DFT results

We ran DFT-r2SCAN on Fe incorporated on the Co sublattice in CoRh₂LaB in P2/m, no. 10 (1 in every 6 substituted) and found that its energy of substitution is 0.48 eV.

When Ca incorporated on the Y sublattice in Ag₂YSi₂ in I4/mmm, no. 139 (1 in every 5 substituted) is calculated with MS1 (remark: doubtful: it includes the strain energy of another functional's geometry), the energy of substitution is 0.70 eV.

When Se incorporated on the S sublattice in BSF in P2₁/m, no. 11 (1 in every 16 substituted) is calculated with N12 (remark: doubtful: it includes the strain energy of another functional's geometry), the energy of substitution is 0.52 eV.

When a neutral Cd-on-La antisite defect in CdAgLaP₂ in P3m1, no. 156 (relative to the pure elements, supercell of 45 atoms) is calculated with PET-OMat-S+D3(BJ) (machine-learned potential), the ΔEf is 4.47 eV.

When Mn₂TiO₆ in P-31m, no. 162 is calculated with PBEsol+U (remark: not the ground state), the net spin moment is 0.67 Bohr magnetons per atom.

We ran DFT-HSE06 on Sb incorporated on the Sn sublattice in Sn₂Pt₄LaCa in P-6m2, no. 187 (1 in every 8 substituted) (remark: doubtful: it includes the strain energy of another functional's geometry) and found that its energy of substitution is 0.01 eV.

We ran DFT-r2SCAN on a neutral Y vacancy defect in YGeBi in Cmcm, no. 63 (periodic cell with 30 atoms) and found that its density of states N(E) averaged over approximately EF ± 0.4 eV is 0.353 states/eV per atom.

We ran SCAN+rVV10 on a (10-10) slab of Pt₂Sc₃ in P-3m1, no. 164 (d_slab = 3.9 Å) (remark: doubtful: it includes the strain energy of another functional's geometry) and found that its γ_surf is 2.03 J/m2.